DFT results

Ti3Si5C8 (Pm), neutral Ti vacancy (site 1 of 3), 32-atom cell, from the pure elements by PBEsol -> formation enthalpy 3.14 eV
trigonal Al1 Ga1 P2 (P3m1, No. 156), neutral P monovacancy (next to 3 Al and 1 Ga), 36-atom cell, from the pure elements by PBEsol -> formation enthalpy 3.86 eV
monoclinic As6 Mo1 Ta1 W2 (Cm, No. 8), neutral Ta-on-W antisite defect (6-fold site), 30-atom cell, from the pure elements by PBEsol -> formation enthalpy -0.54 eV
monoclinic Sb5 Se1 Y6 (C2/m, No. 12), neutral Y monovacancy (site 2 of 2), 36-atom cell, from the pure elements by PBEsol (remark: doubtful) -> formation enthalpy 3.82 eV